DFT results

compound; symmetry; system; theory; remark; ω_max(Γ) [1/cm]
1T-zirconium ditelluride; -; -; rVV10; without LO-TO splitting; 204
monoclinic Al6WTi; C2/m; -; PET-OMat-S (machine-learned potential); without LO-TO splitting; 367
PtS2; -; sheet; PET-OMat-S (machine-learned potential); without LO-TO splitting; 326
cubic V3NbC4; Pm-3m; -; PET-OMat-S (machine-learned potential); without LO-TO splitting; 719